Simulation summary

La3InTe2 (Immm)
functional: r²SCAN+rVV10
5p orbital population per In atom (occupied states): 2.2
centre of gravity of the occupied In 5p states with respect to the Fermi energy: -0.81 eV
5s orbital population per Te atom (occupied states): 1.6
centre of gravity of the occupied Te 5s states with respect to the Fermi energy: -11.87 eV
5p orbital population per Te atom (occupied states): 4.4
centre of gravity of the occupied Te 5p states with respect to the Fermi energy: -3.60 eV

hexagonal Sc10Sn3As3 (P-62m, hexagonal)
functional: DFT-r2SCAN
3d orbital population per Sc atom (occupied states): 1.9
centre of gravity of the occupied Sc 3d states with respect to the Fermi energy: -1.73 eV
5s orbital population per Sn atom (occupied states): 1.4
centre of gravity of the occupied Sn 5s states with respect to the Fermi energy: -8.04 eV
5p orbital population per Sn atom (occupied states): 3.4
centre of gravity of the occupied Sn 5p states with respect to the Fermi energy: -2.55 eV

K2LiCaI5 (Cmc21)
functional: r²SCAN+rVV10
3p orbital population per K atom (occupied states): 6.0
VBM-referenced center of mass of the occupied K 3p partial DOS: -12.68 eV
5p orbital population per I atom (occupied states): 5.7
VBM-referenced center of mass of the occupied I 5p partial DOS: -1.16 eV

ScMg2ZrAg2Au2 (P-4m2)
functional: DFT-r2SCAN
3d orbital population per Sc atom (occupied states): 2.0
centre of gravity of the occupied Sc 3d states with respect to the Fermi energy: -1.98 eV
4d orbital population per Zr atom (occupied states): 3.4
centre of gravity of the occupied Zr 4d states with respect to the Fermi energy: -2.16 eV
4d orbital population per Ag atom (occupied states): 9.8
centre of gravity of the occupied Ag 4d states with respect to the Fermi energy: -5.34 eV

monoclinic Ag3PS3 (C2/c, monoclinic)
functional: DFT-r2SCAN
4d orbital population per Ag atom (occupied states): 9.8
VBM-referenced center of mass of the occupied Ag 4d partial DOS: -3.50 eV
3p orbital population per P atom (occupied states): 3.0
3p orbital population per S atom (occupied states): 4.7
VBM-referenced center of mass of the occupied S 3p partial DOS: -3.34 eV

tetragonal TiRh2Pt (P4/mmm, tetragonal)
functional: DFT-r2SCAN
3d orbital population per Ti atom (occupied states): 2.8
centre of gravity of the occupied Ti 3d states with respect to the Fermi energy: -2.58 eV
4d orbital population per Rh atom (occupied states): 8.2
centre of gravity of the occupied Rh 4d states with respect to the Fermi energy: -2.85 eV
5d orbital population per Pt atom (occupied states): 8.8
centre of gravity of the occupied Pt 5d states with respect to the Fermi energy: -4.05 eV

Heusler Ni2TiSn
functional: DFT-r2SCAN
3d orbital population per Ni atom (occupied states): 8.9
centre of gravity of the occupied Ni 3d states with respect to the Fermi energy: -2.14 eV
3d orbital population per Ti atom (occupied states): 3.0
centre of gravity of the occupied Ti 3d states with respect to the Fermi energy: -2.39 eV
5s orbital population per Sn atom (occupied states): 1.4
centre of gravity of the occupied Sn 5s states with respect to the Fermi energy: -8.98 eV

Ba2LuWO6 (R-3m)
functional: r²SCAN+U
5p orbital population per Ba atom (occupied states): 5.9
VBM-referenced center of mass of the occupied Ba 5p partial DOS: -13.02 eV
5d orbital population per Lu atom (occupied states): 1.3
VBM-referenced center of mass of the occupied Lu 5d partial DOS: -4.76 eV
4f orbital population per Lu atom (occupied states): 14
VBM-referenced center of mass of the occupied Lu 4f partial DOS: -3.73 eV

tetragonal YTiRuSi2 (I-4m2, tetragonal)
functional: DFT-r2SCAN
3p orbital population per Si atom (occupied states): 3.0
centre of gravity of the occupied Si 3p states with respect to the Fermi energy: -3.17 eV

tetragonal Y4CON2 (I4/mmm, tetragonal)
functional: DFT-r2SCAN
2p orbital population per N atom (occupied states): 4.2
centre of gravity of the occupied N 2p states with respect to the Fermi energy: -2.43 eV

orthorhombic Cu8O8(NO3) (Fmm2, orthorhombic)
functional: DFT-r2SCAN
3d orbital population per Cu atom (occupied states): 9.2
centre of gravity of the occupied Cu 3d states with respect to the Fermi energy: -2.93 eV
2p orbital population per N atom (occupied states): 1.8
centre of gravity of the occupied N 2p states with respect to the Fermi energy: -10.19 eV
2p orbital population per O atom (occupied states): 4.9
centre of gravity of the occupied O 2p states with respect to the Fermi energy: -4.53 eV

orthorhombic MgNiPdO4 (Imma, orthorhombic)
functional: r²SCAN+U
3d orbital population per Ni atom (occupied states): 8.2
VBM-referenced center of mass of the occupied Ni 3d partial DOS: -2.95 eV
4d orbital population per Pd atom (occupied states): 7.9
VBM-referenced center of mass of the occupied Pd 4d partial DOS: -4.79 eV
2p orbital population per O atom (occupied states): 5.1
VBM-referenced center of mass of the occupied O 2p partial DOS: -4.03 eV